First-principles data

r²SCAN run on intermetallic RhIn₃ [P4₂/mnm] finished: formation energy from the elements = -0.39 eV per atom
r²SCAN+rVV10 run on Cd₂O₁₇P₆ [P2₁/c] finished: formation energy from the elements = -2.19 eV per atom
r²SCAN+rVV10 run on rubidium strontium bromide RbSrBr₃ [Cmcm] finished: formation energy from the elements = -2.26 eV per atom
vdW-DF3-opt2 run on Cl₂NbSSe [P1̄] finished: formation energy from the elements = -1.13 eV per atom
r²SCAN run on Cs2Al2Sb2O7 [P-3m1] finished: formation energy from the elements = -2.27 eV per atom
r²SCAN run on AsGe₅La₂PdPt [P4mm] finished: formation energy from the elements = -0.76 eV per atom
GGA-PBE run on Ti4Fe2SiP2 [Amm2] finished: formation energy from the elements = -0.93 eV per atom
r²SCAN+rVV10 run on ZnBe3Se4 [P-43m] finished: formation energy from the elements = -0.89 eV per atom
GGA-PBE run on lithium copper molybdenum oxide LiCuMoO₄ [I4̄] finished: formation energy from the elements = -1.69 eV per atom
r²SCAN+U+rVV10 run on silver titanium chloride Ag₂TiCl₆ [P4₂/mnm] finished: formation energy from the elements = -1.21 eV per atom
r²SCAN+rVV10 run on potassium chromium silver phosphide K₄CrAgP₃ [P2₁/m] finished: formation energy from the elements = -0.44 eV per atom
r²SCAN run on pyrite-type MnSe₂ [Pa3̄] finished: formation energy from the elements = -0.63 eV per atom; vs experiment: formation enthalpy -180.5 kJ/mol (single crystal, 298.15 K, recalculated from 630-760 K with estimated heat capacity, emf)